Calculated properties

r²SCAN+U predicts that V<sub>2</sub>CaO<sub>4</sub> (P1, no. 1) has a mass per unit volume of 4.04 g/cm³. r2SCAN gives In<sub>6</sub>NiY (P4/mmm, no. 123) an ω<sub>p</sub> of 4.50 eV, an rms band velocity at the Fermi level of 7.23 ×10⁵ m/s and a ρλ of 19.9 ×10⁻¹⁶ Ω m². r2SCAN predicts that ZnRh<sub>2</sub>Ta (Fm-3m, no. 225) has a Fermi-level DOS including spin-orbit effects of 0.74 per eV per atom and an E<sub>coh</sub> (SOC) of 5.48 eV atom⁻¹. r²SCAN+rVV10 gives Y4SiSbTe2 (P2/m) an Y 4d projected DOS at the Fermi level (states/eV per Y atom) of 0.43, a Si 3p projected DOS at the Fermi level (states/eV per Si atom) of 0.078, a Sb 5s projected DOS at the Fermi level (states/eV per Sb atom) of 0.002, a Sb 5p projected DOS at the Fermi level (states/eV per Sb atom) of 0.066, a Te 5s projected DOS at the Fermi level (states/eV per Te atom) of 0.002 and a Te 5p projected DOS at the Fermi level (states/eV per Te atom) of 0.059. r²SCAN+rVV10 gives Pd<sub>2</sub>FrS<sub>3</sub> (R-3m, no. 166) a mean atoms-in-molecules (AIM) basin volume for Fr of 40.4 Å^3, a mean atoms-in-molecules (AIM) basin volume for Pd of 17.0 Å^3 and a mean atoms-in-molecules (AIM) basin volume for S of 25.3 Å^3. r²SCAN shifted to the HSE06 gap predicts that Ca<sub>2</sub>MgB<sub>2</sub>O<sub>6</sub> (R-3m, no. 166) has a threshold energy for direct absorption of 1 per micrometer of 6.76 eV, a computed offset of the absorption onset above the band gap of 1.01 eV, a threshold energy for direct absorption of 10 per micrometer of 7.18 eV, an α<sub>direct</sub> at λ = 589 nm of 0.00 per μm and an ideal solar cell efficiency for a 0.5 μm thick absorber with direct absorption only of 0.0 %. r²SCAN+rVV10 predicts that TcF<sub>6</sub> (Pnma, no. 62) has a mean atoms-in-molecules (AIM) basin volume for Tc of 8.3 Å^3 and a mean atoms-in-molecules (AIM) basin volume for F of 13.9 Å^3. r2SCAN gives Ba2Ga3Si (Fmmm) (remark: metallic, and in good metals electrons carry most of the heat) a Pugh's ratio B/G of 1.20, a compressional wave velocity of 4.42 km s⁻¹, a transverse sound velocity of 2.77 km s⁻¹, a Debye-averaged speed of sound of 3.05 km s⁻¹, a Debye temperature T<sub>D</sub> of 300 K and a minimum lattice thermal conductivity of 0.60 W m-1 K-1.